Simulation summary

[HSE12s] NbIrCo2 in P4/mmm, #123, V_{Nb}⁰, supercell of 32 atoms: near-Fermi-level density of states (DOS, window half-width ≈ 0.4 eV) = 0.332 states/eV per atom
[PBEsol] VCr4Mo2 in C2/m: near-Fermi-level density of states (DOS, window half-width ≈ 0.4 eV) = 0.646 states/eV per atom, mixing energy relative to VMo6 and VCr6 in the R-3m structure = 52.04 meV atom⁻¹
[AM05] beta-LiSn, V_{Sn}⁰ (site 1 of 2), supercell of 24 atoms: near-Fermi-level density of states (DOS, window half-width ≈ 0.4 eV) = 0.324 states/eV per atom
[PBEsol] Ir4CuGa3 in Fmmm: near-Fermi-level density of states (DOS, window half-width ≈ 0.4 eV) = 0.382 states/eV per atom
[HSE06] Zr2ZnN in R-3m, Hf substituting for Zr, 1 in 14: near-Fermi-level density of states (DOS, window half-width ≈ 0.4 eV) = 0.346 states/eV per atom
[r2SCAN] Mg14YSn in P-6m2, #187, Y_{Mg}⁰ (next to 10 Mg and 2 Y), supercell of 32 atoms: near-Fermi-level density of states (DOS, window half-width ≈ 0.4 eV) = 0.517 states/eV per atom
[HSE06] ZnSn2 in Fm-3m, #225 (remark: doubtful): near-Fermi-level density of states (DOS, window half-width ≈ 0.4 eV) = 0.269 states/eV per atom
[LDA] YPd5Te in P4/mmm, #123, Gd_{Y}, sublattice concentration 1/4: near-Fermi-level density of states (DOS, window half-width ≈ 0.4 eV) = 0.363 states/eV per atom, near-E_F spin polarization = -0.18 %, net spin magnetisation per cell = 7.039 Bohr magnetons, maximum local spin moment = 6.931 Bohr magnetons